First-principles data

Calculations on SrAg3Sb2 (space group C2/m, #12) with r2SCAN yield an E_f of -0.41 eV per atom.

Calculations on Co3PdTe8 (space group P2/m) with r2SCAN+rVV10 yield an E_f of -0.19 eV per atom.

Calculations on Tl2MoF5 (space group Pnma, #62) with r2SCAN+U yield an E_f of -2.40 eV per atom.

Calculations on Sb2OSe2 (space group C2/m) with r2SCAN+rVV10 yield an E_f of -0.67 eV per atom.